formula; space group; theory; energy relative to the composition-weighted average of BaSiO₃ and SrSiO₃ in their R3̄m forms [meV per atom]
BaSr₂Si₃O₉; R3m; r2SCAN meta-GGA; 12.88